First-principles data

With HISS, we obtain for C8H6N2O2S4 (P-1) (P = 1.5 GPa) a calculated energy band gap of 1.9 eV. With rev-vdW-DF2, we obtain for YLuCl2Br4 (C2) (+1.5% (001) biaxial strain) a strain energy Es of 1.517 meV atom⁻¹ and an average of the two in-plane principal stresses (tension taken as positive) of 0.570 GPa.